Simulation summary

Crystal & Functional & Remark & Result \\
\hline
film of Nb$_{3}$W on amorphous zirconia & r2SCAN & a learned potential made the glass & work function of the separated electrode 3.908 eV; W$_{sep}$ (unrelaxed) 3.427 J/m² \\
film of crystalline Os$_{3}$Nb on amorphous alumina & r2SCAN & a learned potential made the glass & work function of the separated electrode 4.565 eV; W$_{sep}$ (unrelaxed) 2.278 J/m² \\
film of crystalline Ir$_{3}$Ta on amorphous hafnium silicate, interfacial oxygen 7 nm⁻² & r2SCAN & a learned potential made the glass & work function of the separated electrode 5.922 eV; W$_{sep}$ (unrelaxed) 1.671 J/m² \\
film of crystalline Ir$_{3}$Ni on amorphous alumina, interfacial oxygen 4.5 nm⁻² & r2SCAN & a learned potential made the glass & work function of the separated electrode 6.030 eV; W$_{sep}$ (unrelaxed) 1.421 J/m² \\
crystalline Mo3W on amorphous HfO2 with 7 O/nm² between them & r2SCAN & a learned potential made the glass & work function of the separated electrode 5.623 eV; W$_{sep}$ (unrelaxed) 2.979 J/m² \\
film of ScTi on amorphous hafnium oxide & r2SCAN & a learned potential made the glass & work function of the separated electrode 3.210 eV; W$_{sep}$ (unrelaxed) 4.297 J/m² \\
largely disordered LaMo on amorphous Al2O3 with 7 O/nm² between them & r2SCAN & a learned potential made the glass & work function of the separated electrode 2.765 eV \\
film of largely disordered NiPb on amorphous alumina, interfacial oxygen 7 nm⁻² & r2SCAN & a learned potential made the glass & work function of the separated electrode 4.229 eV \\
film of crystalline vanadium nitride on amorphous zirconia, interfacial oxygen 4.5 nm⁻² & r2SCAN & a learned potential made the glass & work function of the separated electrode 6.056 eV \\
film of LuTa on amorphous hafnium silicate & r2SCAN & a learned potential made the glass & work function of the separated electrode 2.897 eV; W$_{sep}$ (unrelaxed) 2.551 J/m² \\
film of largely disordered YZr on amorphous zirconia, interfacial oxygen 4.5 nm⁻² & r2SCAN & a learned potential made the glass & work function of the separated electrode 3.005 eV \\
film of CdW on amorphous hafnium oxide & r2SCAN & a learned potential made the glass & work function of the separated electrode 3.979 eV; W$_{sep}$ (unrelaxed) 0.887 J/m² \\
crystalline Al3Re on amorphous HfO2 with 4.5 O/nm² between them & r2SCAN & a learned potential made the glass & work function of the separated electrode 4.292 eV; W$_{sep}$ (unrelaxed) 2.987 J/m² \\
Ga3Ir on amorphous HfO2 & r2SCAN & a learned potential made the glass & work function of the separated electrode 4.197 eV; W$_{sep}$ (unrelaxed) 0.966 J/m² \\
film of crystalline NbTi on amorphous hafnium oxide & r2SCAN & a learned potential made the glass & work function of the separated electrode 4.271 eV; W$_{sep}$ (unrelaxed) 3.506 J/m² \\
Au3La on amorphous HfO2 & r2SCAN & a learned potential made the glass & work function of the separated electrode 2.794 eV; W$_{sep}$ (unrelaxed) 2.363 J/m² \\
film of HfZn on amorphous hafnium oxide & r2SCAN & a learned potential made the glass & work function of the separated electrode 3.620 eV; W$_{sep}$ (unrelaxed) 2.855 J/m² \\
crystalline IrRu on amorphous HfSiO4 & r2SCAN & a learned potential made the glass & work function of the separated electrode 5.320 eV; W$_{sep}$ (unrelaxed) 0.946 J/m² \\
Au3W on amorphous HfO2 & r2SCAN & a learned potential made the glass & work function of the separated electrode 4.830 eV; W$_{sep}$ (unrelaxed) 0.844 J/m² \\
film of MnNb on amorphous alumina & r2SCAN & a learned potential made the glass & work function of the separated electrode 3.735 eV; W$_{sep}$ (unrelaxed) 2.459 J/m² \\
film of crystalline Mo$_{3}$VN$_{4}$ on amorphous zirconia, interfacial oxygen 2 nm⁻² & r2SCAN & a learned potential made the glass & work function of the separated electrode 4.850 eV; W$_{sep}$ (unrelaxed) 3.251 J/m² \\
film of largely disordered HfY on amorphous hafnium oxide, interfacial oxygen 7 nm⁻² & r2SCAN & a learned potential made the glass & work function of the separated electrode 3.068 eV \\
film of PtSc on amorphous zirconia & r2SCAN & a learned potential made the glass & work function of the separated electrode 3.212 eV; W$_{sep}$ (unrelaxed) 3.244 J/m² \\
film of largely disordered Pb$_{3}$Ir on amorphous alumina, interfacial oxygen 4.5 nm⁻² & r2SCAN & a learned potential made the glass & work function of the separated electrode 4.369 eV \\